Na3US4 (space group Cmmm) / HSE / theoretical lowest direct bandgap 2.40 eV
ZrO5S (space group Pnma) / r²SCAN / per-atom electron population of the occupied Zr(4d) states 1.8 / centre of gravity of the occupied Zr 4d states with respect to the top of the valence band -3.51 eV / per-atom electron population of the occupied S(3p) states 1.2 / centre of gravity of the occupied S 3p states with respect to the top of the valence band -6.99 eV / per-atom electron population of the occupied O(2p) states 4.9 / centre of gravity of the occupied O 2p states with respect to the top of the valence band -3.19 eV
Al3Au4Ca2Ge (space group P-4m2) / r²SCAN / volume-specific absorption cross-section σ_abs/V of a small sphere in H₂O (400–700 nm) 25 μm²/μm³ / volume-specific absorption cross-section σ_abs/V of a small sphere in H₂O (700–1350 nm) 3.7 μm²/μm³
V2O3 (space group P-1) / HSE / theoretical E_gap 2.36 eV [measured: V2O3 (phase not stated): band gap = 0.6 eV (approximate, insulating phase below about 150 K)]